Computed values

Q: What does PBE give for Lu2WTe6 (R-3) (at 1.5 GPa)?
A: The computed band gap is 0.00 eV.

Task: estimate the PET-OMat-S (machine-learned potential) result for ordered In<sub>0.75</sub>Ga<sub>0.25</sub>P (P-43m) (under uniaxial strain of -2.4% in the [110] direction).
Answer: lowest optical phonon frequency at Γ (imaginary shown as negative) 63.78 cm⁻¹

Task: estimate the r2SCAN result for ordered Si<sub>0.5</sub>Ge<sub>0.25</sub>Sn<sub>0.25</sub> (P3m1) (biaxially strained by -3% in the (0001) plane).
Answer: V/N 23.1 Å3/atom

Task: estimate the revPBE result for ZrTi<sub>2</sub>PtSi<sub>4</sub> (Pm).
Answer: E<sub>form</sub> -0.60 eV per atom